[DFT-PBEsol] BaMgCu2 intermetallic in R-3m, (11-20) surface, 9.0 Å thin film: mean density of states in a window of roughly ±0.2 eV centred on E_F = 0.596 states/eV per atom
[BEEF-vdW] tetragonal germanium monophosphide (1 1 0) surface, 12.5 Å thin film: mean density of states in a window of roughly ±0.2 eV centred on E_F = 0.370 states/eV per atom
[DFT-PBEsol] gold antimonide Au3Sb2 in Ibam: mean density of states in a window of roughly ±0.2 eV centred on E_F = 0.409 states/eV per atom
[DFT-r2SCAN] rhodium nickel germanide Rh4Ni3Ge in I4/mmm, (1 0 0) surface, 9.5 Å thin film (remark: doubtful): mean density of states in a window of roughly ±0.2 eV centred on E_F = 0.945 states/eV per atom, spin polarization near the Fermi level = -42.08 %, max. atomic spin moment m_s = 1.085 Bohr magnetons
[mBEEF] Pt2Pd4In intermetallic in C2/m, (0 0 1) surface, 12.5 Å thin film: mean density of states in a window of roughly ±0.2 eV centred on E_F = 0.889 states/eV per atom
[DFT-PBEsol] Hf2Zn2Ga intermetallic in P4/mbm, (1 0 0) surface, 9.6 Å thin film: mean density of states in a window of roughly ±0.2 eV centred on E_F = 0.609 states/eV per atom
[DFT (LDA)] GaCa2GeAs in P2_1/m: mean density of states in a window of roughly ±0.2 eV centred on E_F = 0.164 states/eV per atom
[BEEF-vdW] La5Ag4Cu intermetallic in P4/mmm, (1 0 1) surface, 14.5 Å thin film: mean density of states in a window of roughly ±0.2 eV centred on E_F = 1.128 states/eV per atom